Simulation summary

Task: estimate the r2SCAN+rVV10 result for cubic AgY₅Se₈ (F4̄3m) (temperature: 300 K).
Answer: wavenumber below which vibrational modes carry 50% of the heat current 25 cm⁻¹ and wavenumber below which vibrational modes carry 90% of the heat current 90 cm⁻¹

Q: What does r2SCAN+U give for cubic Mn₄Cu₃SrO₁₂ (Im3̄) (temperature: 600 K)?
A: The wavenumber below which vibrational modes carry 50% of the heat current is 78 cm⁻¹ and the wavenumber below which vibrational modes carry 90% of the heat current is 250 cm⁻¹.

Q: What does DFT-r2SCAN give for open-framework Si (Si24) (temperature: 600 K)?
A: The wavenumber below which vibrational modes carry 50% of the heat current is 90 cm⁻¹ and the wavenumber below which vibrational modes carry 90% of the heat current is 196 cm⁻¹.

Task: estimate the r2SCAN+U result for tetragonal NbMnBa₂O₆ (I4/mmm) (temperature: 300 K).
Answer: wavenumber below which vibrational modes carry 50% of the heat current 79 cm⁻¹ and wavenumber below which vibrational modes carry 90% of the heat current 266 cm⁻¹

Task: estimate the r2SCAN+U result for tapiolite-(Mn) (Ta₂MnO₆) (temperature: 300 K).
Answer: wavenumber below which vibrational modes carry 50% of the heat current 68 cm⁻¹ and wavenumber below which vibrational modes carry 90% of the heat current 226 cm⁻¹

Q: What does DFT-r2SCAN give for cubic PtCr₃ (Pm3̄n) (temperature: 600 K)?
A: The wavenumber below which vibrational modes carry 50% of the heat current is 71 cm⁻¹ and the wavenumber below which vibrational modes carry 90% of the heat current is 226 cm⁻¹.

Task: estimate the r2SCAN+rVV10 result for monoclinic BAsO₃ (P2₁/c) (temperature: 300 K).
Answer: wavenumber below which vibrational modes carry 50% of the heat current 44 cm⁻¹ and wavenumber below which vibrational modes carry 90% of the heat current 278 cm⁻¹

Task: estimate the r2SCAN+rVV10 result for monoclinic AlSe (C2/m) (temperature: 300 K).
Answer: wavenumber below which vibrational modes carry 50% of the heat current 55 cm⁻¹ and wavenumber below which vibrational modes carry 90% of the heat current 112 cm⁻¹

Q: What does r2SCAN+U give for monoclinic MnCoBi₂O₆ (C2/c) (temperature: 300 K)?
A: The wavenumber below which vibrational modes carry 50% of the heat current is 42 cm⁻¹ and the wavenumber below which vibrational modes carry 90% of the heat current is 200 cm⁻¹.

Task: estimate the DFT-r2SCAN result for orthorhombic SnSrS₃ (Pnma) (temperature: 300 K).
Answer: wavenumber below which vibrational modes carry 50% of the heat current 47 cm⁻¹ and wavenumber below which vibrational modes carry 90% of the heat current 131 cm⁻¹

Q: What does DFT-r2SCAN give for moskvinite YNa₂KSi₆O₁₅ (temperature: 300 K)?
A: The wavenumber below which vibrational modes carry 50% of the heat current is 51 cm⁻¹ and the wavenumber below which vibrational modes carry 90% of the heat current is 198 cm⁻¹.

Task: estimate the r2SCAN+rVV10 result for monoclinic Ga₂Cu₂Te₃Se (C2) (temperature: 300 K).
Answer: wavenumber below which vibrational modes carry 50% of the heat current 34 cm⁻¹ and wavenumber below which vibrational modes carry 90% of the heat current 75 cm⁻¹